Computed values

| Compound | Space group | Case | Method | Result |
|---|---|---|---|---|
| Ce$_{2}$TiO$_{6}$ | P$\bar{3}$m1, trigonal | - | MACE-MPA-0 (machine-learned potential) | elastic constant C44 109.9 GPa; Poisson's ratio (Hill average) 0.344; longitudinal speed of sound in a polycrystal 6.597 km/s; transverse speed of sound in a polycrystal 3.215 km/s; elastic Debye temperature 467.1 K |
| Zr$_{2}$Sn | P6$_{3}$/mmc, hexagonal | - | MACE-MPA-0 (machine-learned potential) | elastic constant C44 43.15 GPa; Poisson's ratio (Hill average) 0.300; longitudinal speed of sound in a polycrystal 5.094 km/s; transverse speed of sound in a polycrystal 2.723 km/s; elastic Debye temperature 322.1 K |
| TaCo3 | I4/mmm | - | MACE-MPA-0 (machine-learned potential) | elastic constant C44 125.1 GPa; Poisson's ratio (Hill average) 0.309; longitudinal speed of sound in a polycrystal 5.367 km/s; transverse speed of sound in a polycrystal 2.823 km/s; elastic Debye temperature 407.2 K |
| Ba$_{2}$PdS | R$\bar{3}$m, rhombohedral | fixed Ba$_{2}$PdSe cell | MACE-MPA-0 (machine-learned potential) | elastic constant C44 15.16 GPa; Poisson's ratio (Hill average) 0.264; longitudinal speed of sound in a polycrystal 3.162 km/s; transverse speed of sound in a polycrystal 1.790 km/s; elastic Debye temperature 178.8 K |
| KAu$_{2}$P | I$\bar{4}$2d, tetragonal | - | DFT-PBEsol | elastic constant C44 2.82 GPa |
| Ti$_{10}$Zn$_{8}$GaGe | I4/mmm, tetragonal | - | PET-MAD-S 1.6 (machine-learned potential) | elastic constant C44 85.50 GPa; Poisson's ratio (Hill average) 0.313; longitudinal speed of sound in a polycrystal 5.226 km/s; transverse speed of sound in a polycrystal 2.727 km/s; elastic Debye temperature 366.6 K |
| InAuS | R$\bar{3}$m, rhombohedral | - | PET-OMat-S (machine-learned potential) | elastic constant C44 3.92 GPa; Poisson's ratio (Hill average) 0.409; longitudinal speed of sound in a polycrystal 2.213 km/s; transverse speed of sound in a polycrystal 0.870 km/s; elastic Debye temperature 98.73 K |
| BaTiH$_{4}$ | R$\bar{3}$m, rhombohedral | - | MACE-MPA-0 (machine-learned potential) | elastic constant C44 33.03 GPa; Poisson's ratio (Hill average) 0.252; longitudinal speed of sound in a polycrystal 4.059 km/s; transverse speed of sound in a polycrystal 2.339 km/s; elastic Debye temperature 337.8 K |
| Mn$_{4}$CdGaC$_{2}$ | P$\bar{6}$m2, hexagonal | - | MACE-MPA-0 (machine-learned potential) | elastic constant C44 54.72 GPa; Poisson's ratio (Hill average) 0.229; longitudinal speed of sound in a polycrystal 5.129 km/s; transverse speed of sound in a polycrystal 3.042 km/s; elastic Debye temperature 439.3 K |
| Ni$_{3}$Tl$_{2}$Se$_{2}$ | R$\bar{3}$m, rhombohedral | - | PET-OMat-S (machine-learned potential) | elastic constant C44 30.99 GPa; Poisson's ratio (Hill average) 0.301; longitudinal speed of sound in a polycrystal 2.988 km/s; transverse speed of sound in a polycrystal 1.595 km/s; elastic Debye temperature 199.3 K |
| KCoO$_{2}$ | P6$_{3}$/mmc, hexagonal | - | PET-OMat-S (machine-learned potential) | elastic constant C44 49.88 GPa; Poisson's ratio (Hill average) 0.255; longitudinal speed of sound in a polycrystal 6.768 km/s; transverse speed of sound in a polycrystal 3.881 km/s; elastic Debye temperature 570.4 K |
| MgZn$_{2}$SeTe$_{2}$ | P3m1, trigonal | - | PET-OMAD-S (machine-learned potential) | elastic constant C44 15.88 GPa; Poisson's ratio (Hill average) 0.321; longitudinal speed of sound in a polycrystal 3.811 km/s; transverse speed of sound in a polycrystal 1.956 km/s; elastic Debye temperature 215.8 K |